When a neutral Cr vacancy (site 1 of 3) in Ti3Cr3CN5 [P3m1] (48-atom cell) is calculated with r²SCAN+rVV10 (remark: not the ground state), the near-Fermi-level density of states (DOS, window half-width ≈ 0.4 eV) is 0.370 states/eV per atom, the spin polarisation of the electronic states near the Fermi level is 40.53 %, the net μ_spin per cell is 28.21 μ_B and the largest on-site spin moment is 2.554 μ_B.
When rock-salt TiC [Fm-3m] is calculated with hybrid DFT (HSE06), the near-Fermi-level density of states (DOS, window half-width ≈ 0.4 eV) is 0.087 states/eV per atom.
When the (100) face of matlockite-type BaFI [P4/nmm] (6.9 Å thick film) is calculated with DFT (PBEsol), the surface energy per unit area is 0.4 J/m^2.
We ran DFT (PBEsol) on tetragonal MgIn₂Se₄ [I4̄2m] and found that its mean atomic volume is 28 A^3/atom.
When the (110) face of monoclinic Pb₃S₂I₂ [C2/m] (12.3 Å thick film) is calculated with hybrid DFT (HSE06), the mean NN distance is 2.829 angstrom, the film thickness t from the outermost nuclear positions is 10.68 angstrom and the minimum interatomic distance is 2.606 angstrom.
We ran MACE-MPA-0 (machine-learned potential) on PdPt3Ni6 [Pm] and found that its bulk modulus is 208 GPa.
We ran HSEsol on a Pb atom occupying a Pt lattice site (Pb(Pt)) in α-Pt₂Si (sublattice concentration 1/16) and found that its near-Fermi-level density of states (DOS, window half-width ≈ 0.4 eV) is 0.242 states/eV per atom.
When the (101) face of tetragonal MgSc₄Ag [P4/mmm] (12.6 Å thick film) is calculated with hybrid DFT (HSE06), the theoretical energy band gap is 0.0 eV.
When the (100) surface of CaPdNiP2 [I-4m2] (4.0 Å film) is calculated with DFT (LDA), the near-Fermi-level density of states (DOS, window half-width ≈ 0.2 eV) is 0.315 states/eV per atom.
When orthorhombic HgZn₅S₃Se₃ [Pmm2] is calculated with DFT (PBEsol), the theoretical width of the largest electronic gap close to EF is 0.805 eV and the theoretical gap between the highest occupied and lowest unoccupied levels is 0.805 eV.
When a S atom occupying a F lattice site (S(F)) in tetragonal SrY₂F₈ [P4/mmm] (sublattice concentration 1/24) is calculated with hybrid DFT (HSE06), the substitution energy E_sub is 5.8 eV.
When a neutral Mn-site vacancy (V(Mn)) in cubic MnCu₃Te₄ [P4̄3m] (supercell size: 32 atoms) is calculated with DFT (r2SCAN), the mean outward displacement of first-shell atoms from the defect site is -0.071 angstrom and the greatest distance moved by any host atom is 0.216 angstrom.
When the neutral Li interstitial (Liᵢ) in trigonal TaNbSi₃C₅ [P3m1] (relative to the pure elements, supercell of 40 atoms) is calculated with hybrid DFT (HSE06) (remark: doubtful: it includes the strain energy of another functional's geometry), the E_form is 0.6 eV.
We ran DFT (LDA) on the (001) face of monoclinic NaSbS₂ [C2/c] (5.7 Å thick film) and found that its ionization potential is 5.3 eV.
We ran r²SCAN+SOC on Sc3Ru2Ga [P4/mmm] and found that its mean atomic volume is 17 A^3/atom.
We ran hybrid DFT (HSE06) on the (110) surface of Sr2PdAg [P4/mmm] (5.3 Å film) and found that its WF is 2.3 eV.